First-principles data

- L10 TiGa in P4/mmm, (110) surface, 3.9 Å film: revPBE density of states within about 0.2 eV of the Fermi level 2.092 states/eV per atom
- (100)-oriented tetragonal ordered Si<sub>1.5</sub>Ge<sub>0.5</sub>C surface in I-4m2, No. 119, 8.1 Å film: DFT (PBEsol) density of states within about 0.2 eV of the Fermi level 0.183 states/eV per atom